DFT results

| formula | system | method | remark | result |
|---|---|---|---|---|
| gaseous GeMe3(OMe) | name: methoxytrimethylgermane | PBE0-D3(BJ)//ωB97X-D3(BJ) | not checked against measurements | vertical ionization potential 9.11 eV; first adiabatic ionization energy 8.70 eV |
| gaseous RhCp(thf) | name: (cyclopentadienyl)(tetrahydrofuran)rhodium | B2GP-PLYP-D3(BJ)//ωB97X-D3(BJ) | not checked against measurements | vertical ionization potential 5.89 eV; first adiabatic ionization energy 5.37 eV |
| gaseous Al(nPr)Cl2 | name: dichloro(propyl)aluminium | CCSD(T)//ωB97X-D3(BJ) | - | vertical ionization potential 10.47 eV; first adiabatic ionization energy 9.42 eV |
| gaseous Ga(O)Me | name: methyloxogallium | r2SCAN-D4//ωB97X-D3(BJ) | not checked against measurements | vertical ionization potential 9.55 eV; first adiabatic ionization energy 9.26 eV; EA_adiab 0.61 eV; vertical detachment energy of the anion 1.48 eV |